Computed values

amorphous Si57B23La20 oxide by r2SCAN+rVV10 (remark: a learned potential made the glass) → v$_{L}$ 4.69 km s⁻¹, shear wave speed 2.61 km s⁻¹
a-Si–O–B–Na–Al (25.46 at.% Si, 64.04 at.% O, 7.06 at.% B, 2.64 at.% Na and 0.8 at.% Al) by r2SCAN+rVV10 (remark: a learned potential made the glass) → v$_{L}$ 5.13 km s⁻¹, shear wave speed 3.06 km s⁻¹
a-Si–Ba–B–O (27.2 at.% Si, 6.1 at.% Ba, 2.5 at.% B and 64.2 at.% O) by r2SCAN+rVV10 (remark: a learned potential made the glass) → v$_{L}$ 4.68 km s⁻¹, shear wave speed 2.76 km s⁻¹
a-B$_{23.2}$Al$_{16.8}$O$_{60}$ by r2SCAN+rVV10 (remark: a learned potential made the glass) → v$_{L}$ 6.02 km s⁻¹, shear wave speed 3.51 km s⁻¹